rubidium silver vanadium sulfide (Rb$_{2}$AgVS$_{4}$) (space group Fddd, No. 70) was studied in GW (G0W0@HSE06), where its theoretical bandgap energy equals 2.93 eV.

Within r2SCAN+U, lithium iron oxide (Li$_{5}$Fe$_{7}$O$_{12}$) (space group P2/m, No. 10) is found to have a theoretical bandgap energy of 0.70 eV.

intermetallic NdIr$_{3}$Ga$_{2}$ (space group P6/mmm, No. 191) was studied in DFT (r2SCAN) (remark: 4f levels left out), where its theoretical bandgap energy equals 0.00 eV.

Within hybrid DFT (HSE06), monoclinic YK$_{3}$F$_{6}$ is found to have a theoretical bandgap energy of 8.85 eV.

Within hybrid DFT (HSE06), thallium yttrium sulfide (TlYS$_{2}$) (space group R$\bar{3}$m, No. 166) is found to have a theoretical bandgap energy of 2.05 eV.

Within DFT (r2SCAN), YTaC2 (space group R-3m) is found to have a theoretical bandgap energy of 0.00 eV.

Within r2SCAN+rVV10, aluminum sulfide (AlS) (space group R3m, No. 160) is found to have a theoretical bandgap energy of 1.76 eV.

Within hybrid DFT (HSE06), potassium scandium fluoride (KSc$_{2}$F$_{7}$) (space group Cmmm, No. 65) is found to have a theoretical bandgap energy of 8.36 eV.